Calculated properties

Within ωB97X-D3(BJ), the gas-phase oxidative addition Ru(acac)2(CO) + HI → RuH(acac)2I(CO) (acac: acetylacetonate) (remark: a species has a lower, rearranged form) is found to have a separation in the product of the iodine and hydrogen atoms whose bond was cleaved of 3.78 Å, a BO_Mayer(I–H) of the broken bond in the product of 0.00, a product Ru-I bond length (bond formed by the reaction) of 2.66 Å, a Ru–I Mayer bond order in the product (new bond) of 0.94, a product Ru-H bond length (bond formed by the reaction) of 1.60 Å and a Ru–H Mayer bond order in the product (new bond) of 0.66.